Calculated properties

Formula; Space group; System; Theory; Remark; Result
thermal ALD of Co on Co(0001) from CoCp2 and N2O; -; doses: 10 Pa for 2 s then 100 Pa for 10 s, with 5 s purges; a mean-field microkinetic model on r2SCAN+rVV10//rev-vdW-DF2 (worse than guessing on published processes); "this model missed its lab check; the model has no sink for the precursor's carbon, so any that stays limits growth; saturation is unsure, as dense layers rebuild the surface; no growth of Co, with solid C favoured; that may be false, as this functional puts deposition too far uphill"; "net Co growth per cycle (100 °C) 0.00 atoms/nm²; net Co growth per cycle (200 °C) 0.013 atoms/nm²"
the aqueous cleavage of the Si-H bond of SiH(SiH3)2-H (a cluster model of silicon) by water; -; 6 further explicit waters, in pure water, associative path; ωB97M-V/C-PCM//B3LYP-D4; "this method missed its lab check; in ωB97M-V/SMD it lies below a neighboring minimum, so is no barrier from that side"; Gibbs energy of the first transition state relative to the separated reactants (Si-O forms and 2 H transfers, 25 °C) 111.6 kJ/mol
a-InGaZnO4 with 6.9 surface OH sites per nm²; -; "band of the wag of SiH2 bonded to two O (mixed with the antisymmetric Si-O stretch of O bonded to Ga and Si; one mode per cell) at the reacting site after the step O-H* + O-SiH2(NEt2)* → (O)2SiH2* + HNEt2 (earlier: SiH2(NEt2)2 binds at O-H and loses NEt2 as HNEt2), cell area 1.2 nm²"; rev-vdW-DF2; "not checked against measurements; one small patch, and a learned potential made the glass; the product may have lower forms"; infrared intensity (per cell, field normal to the surface) 0.1 km/mol
antiferrodistortive SrTiO3; -; point defect Os(Ti), charge +1, spin 3/2, about C1 symmetry, nucleus: Os with 6 O at 1.93 to 1.96 Å, part of the defect and with the most spin; HSE06 hybrid DFT; "transition-metal guests' couplings missed their lab check; some of the distortion may be the host's own; the orbital term is left out, and may be large; the isotropic part lacks core polarization; in a test radical the isotropic part was over 25% off the all-electron value"; axial ¹⁸⁹Os hyperfine coupling b (A∥ = a + 2b) 0.14 MHz
Al4Sb3As; P-43m, no. 215; point defect N(i), ordered phase of the alloy; HSE06 hybrid DFT; "a lower state may be missing; this method missed its lab check on levels"; "zero phonon line (hole capture at charge -1) 0.90 eV; relaxation energy (hole capture at charge -1) 0.26 eV; mean phonon energy (hole capture at charge -1) 38 meV; classical barrier to nonradiative capture (hole capture at charge -1) 0.40 eV; emission peak if radiative (hole capture at charge -1) 0.64 eV; emission width at 300 K (hole capture at charge -1) 0.29 eV"
bare Cu2O(111); -; "O atom (bonded to H and C, and to Cu of the surface; donating an H bond to O) of intact adsorbed iPrOH, coverage 0.81 per nm²"; r2SCAN on r2SCAN+rVV10 geometries; "another termination may be more stable; the surface is metastable, as it has a lower form; includes a rearrangement of the slab"; "Bader charge of O (ground state) -1.20 e; Bader charge of O (with the core hole, counting its charge) -0.97 e; adsorbate's gain of Bader electrons with the core hole (which overstates the charge transfer) 0.24"
HCOOH on CH2CHCH2-precovered Rh(211) (2.8 CH2CHCH2/nm²); -; surface cell area 1.07 nm²; rev-vdW-DF2; -; "shortest bond from adsorbate O to surface Rh 2.17 Å; longest O-C bond length within the adsorbate 1.31 Å; C-H bond length within the adsorbate 1.10 Å; O-H bond length within the adsorbate 1.03 Å"
Si dangling bond (backed by two Si and one Ge) with added F near the interface of HfO2/SiO2 on Si0.5Ge0.5(001) strained to Si; -; 0.6 Å deep in Si0.5Ge0.5 from interface 4, the bottom (001) face of Si0.5Ge0.5 in contact with SiO2; HSE06 hybrid DFT; "one site in one model; the site was built around H, so may be tight; a lower structure may be missing; not checked against measurements"; "passivation reaction energy (negative if exothermic) exchanging atoms with F2 molecules (Fermi level at mid-gap of Si0.5Ge0.5) -4.49 eV; passivation reaction energy (negative if exothermic) from HF, releasing 1/2 H2 (Fermi level at mid-gap of Si0.5Ge0.5) -1.58 eV"
low quartz SiO2(0001) with 9.7 F per square nanometre; -; "etch step (*O)SiF3 + Cl(g) → *O• + SiClF3(g) (Cl• breaking the last Si-O back bond, from the Si side; once the site has reacted with 1 HF), 1.44 nm² surface cell"; transition-state theory on HSE06-D3(BJ)//r2SCAN+rVV10 with a ωB97M-V cluster correction; "r2SCAN+rVV10 missed its lab check on barriers; semilocal DFT tends to lower or remove radicals' barriers"; "log10 of the rate constant of crossing the barrier in s⁻¹ (from the adsorbed state, 25 °C) -17.1; log10 of the rate constant of crossing the barrier in s⁻¹ (from the adsorbed state, 250 °C) -4.6"
the hcp Ru(0001) / AlNi-terminated Cmmm Ni5Al3(001) junction; -; listed from the bottom up, matched at 15:4 surface cells, strained by up to 2.7%, each crystal's close-packed rows turned from the last one's by 14°; DFT (PBEsol); "the same calculation in r2SCAN missed its lab check; an idealized interface"; work of adhesion (between the lower Ru and the upper Ni5Al3) 4.29 J/m²
amorphous indium gallium oxide with an atomic In:Ga ratio of 2:1; -; "O atom (neighbours In at 2.08 Å (which has 5 O), In at 2.11 Å (5 O), In at 2.18 Å (6 O); 2.24 Å from the defect) at an O vacancy (charge +2; the missing O was bonded to 3 In; nearest metals In at 2.2 Å, In at 2.3 Å, In at 2.5 Å, In at 3.4 Å and In at 3.4 Å)"; r2SCAN with half a core hole; "such values missed their lab check; a learned potential made the glass"; "shift of the onset of the O K-edge absorption (relative to the same atom without the defect) -0.32 eV; shift of the centroid of the O K-edge absorption (relative to the same atom without the defect) 0.32 eV"
alpha-Al2O3; R-3c, no. 167; Y(Al)–Y(Al), lowest-energy structure taken separately for each charge; HSE06 hybrid DFT; "the supercell may bias an open shell's anisotropy; a charge isn't stable at this strain; not checked against measurements"; transition level above the valence band top at +2% biaxial strain in the (001) plane (0/-1) 7.672 eV
diffusion of the pair of substitutional Al and a vacancy on Si sites along the (103)[010] symmetric tilt grain boundary in C11b WSi2; -; -; r2SCAN meta-GGA; not checked against measurements; "migration barrier (along [010]) 1.72 eV; migration barrier (along [-301]) 2.57 eV; migration barrier in the easiest direction minus the bulk's 1.06 eV; migration barrier in the easiest direction minus the bulk's, plus the segregation energy -0.45 eV"
amorphous InGaZnO_x (In/Ga/Zn molar ratio 4/1/1); -; "O atom (bonded to 4 In; 3.89 Å from the defect) at two interstitial H from a split H2 (charge 0; as one H on metal and a hydroxyl; the metals nearest to either H are In at 1.8 Å, In at 2.6 Å, In at 2.6 Å, In at 2.6 Å and In at 2.7 Å)"; HSE06 on r2SCAN geometries; "such values missed their lab check; a learned potential made the glass; the sign means little, as η is near 1"; quadrupole coupling C_Q of ¹⁷O -1.42 MHz
reaction Ru(Me-amd)2(CO)2* → Ru(Me-amd)2(CO)* + CO* on Ru(0001) precovered with 5.7 CO per nm²; -; 1.59 nm² cell, Me-amd: N,N'-dimethylacetamidinate; optB88-vdW//rev-vdW-DF2; "the same calculation in rev-vdW-DF2 missed its lab check on clean surfaces' barriers; the clean surface was searched harder than the layer"; energy of the transition state less that on the clean surface, both relative to the gas 0.46 eV
sphalerite-structure AlN:(Be,Ti) with 4.17 at.% Be and 4.17 at.% Ti relative to all cations; -; relaxed lattice parameters and positions (zero stress), one Al44Be2Ti2N48 SQS, no configurational averaging; DFT-LDA; not checked against measurements; energy relative to the wurtzite phase 54.4 meV per formula unit
subsurface N migration toward the (100) surface of Mo; -; N coverage 5.0 atoms/nm² (4 per cell), most weakly bound atom moving from its most stable subsurface site (depth ≤ 2.15 Å) to its most stable surface site, the rest staying adsorbed; RPBE + harmonic transition-state theory on rescaled rev-vdW-DF2 geometries and vibrations; not checked against measurements; "log10 of the rate constant in s⁻¹ (200 °C) 12.2; log10 of the rate constant in s⁻¹ (300 °C) 12.3; log10 of the rate constant in s⁻¹ (400 °C) 12.4"
Al8SbAs7; F-43m, no. 216; point defect O(i), ordered alloy, chemical potentials referenced to the elemental phases; HSE06 hybrid DFT; "a lower state may be missing; not checked against measurements"; "formation energy with Fermi level in mid gap -2.11 eV; most stable charge with Fermi level in mid gap -2 e; formation energy with Fermi level at valence band top (charge +1) -1.74 eV; formation energy with Fermi level at valence band top (charge 0) -1.56 eV; formation energy with Fermi level at valence band top (charge -1) -1.18 eV; formation energy with Fermi level at valence band top (charge -2) -0.45 eV"
amorphous indium zinc oxide with an atomic In:Zn ratio of 1:2; -; Zn atom (bonded to 5 O at 1.99 to 2.18 Å), defect-free quenched configuration #5; r2SCAN meta-GGA; "such values missed their lab check; a learned potential made the glass"; "quadrupole coupling C_Q of ⁶⁷Zn 14.2 MHz; field-gradient asymmetry η 0.24"
HfZrO4; Cmmm, no. 65; point defect Se(O), site 4j, 2 × Hf + 1 × Zr, mean distance 2.10 Å, growth optimized for incorporation, Δμ(Se) = -0.21 eV, Δμ(O) = -3.46 eV vs. elemental references; r2SCAN with HSE06 band edges; "an unsure finite-size correction; the host itself is unstable; the chemical potentials are unsure; not checked against measurements"; formation energy with Fermi level at valence band top (charge +6) -8.26 eV
(110) surface of rock salt (Fm-3m) ZnO; -; Δμ_H2O = -1.5 eV (vs. the gas-phase H2O molecule, 0 K), most stable termination identified; r2SCAN+rVV10; this method missed its lab check; surface energy 1.54 J/m²
hydroxylated hexagonal La2O3(0001) (10.0 OH/nm²); -; "Cl atom (bonded to Mo, and to La of the surface; accepting 2 H bonds from O) of intact adsorbed MoO2Cl2, adsorbate coverage of 0.83 per nm²"; r2SCAN ΔSCF on r2SCAN+rVV10 geometries; "not checked against measurements; one of several forms of this termination; the surface is metastable, as it has a lower form; partly dissociated, with a bond stretched by over 18%; a bond of the surface opens"; initial-state part of the Cl 2p3/2 shift (relative to Cl bonded to Mo in gaseous MoO2Cl2) -3.54 eV
HfAl; Cmcm, no. 63; C(i)–V(Hf); r2SCAN meta-GGA; only metastable, as the same atoms are lower as a pair; "relaxation volume (192-site supercell) -0.4 Å³; distance from the defect atom to the nearest Al atom 2.03 Å; distance from the C defect atom to the center of the vacant site 2.26 Å"
HfO2(-111) (monoclinic, hydroxylated, terminal OH 2.3/nm², bridging OH 2.3/nm²); -; "band of the Si-N stretch of N bonded to two C, Hf and Si (mixed with the symmetric Si-C stretch of CH3 bonded to Si; one mode per cell) at the reacting site after the step O-H* + SiMe2(NMe2)2 → O-SiMe2(NMe2)* + HNMe2, cell area 1.3 nm²"; DFT (PBEsol); the product may have lower forms; mean length of the stretching bonds 1.830 Å